{"formula": "one rhodium atom incorporated in delta-phase Ni2Si at the silicon lattice site 3.1 Å below the (100) surface terminated by nickel", "case": "axes b < a < c", "xc": "BEEF-vdW on rescaled rev-vdW-DF2 geometries", "remark": "the same calculation in rev-vdW-DF2 missed its lab check on pure metals; the clean slab may be magnetic; a whole plane shifted sideways, so it may depend on the slab's size", "E_f(Rh_Si) with respect to solid Rh and Si [eV]": 2.30}
{"formula": "Ru/Si-terminated RuSi(110) (CsCl structure) with one Si atom at a depth of 4.2 Å replaced by Nb", "xc": "r2SCAN+rVV10 on rescaled rev-vdW-DF2 geometries", "remark": "the same calculation in rev-vdW-DF2 missed its lab check on pure metals", "E_f(Nb_Si) with respect to solid Nb and Si [eV]": 0.57}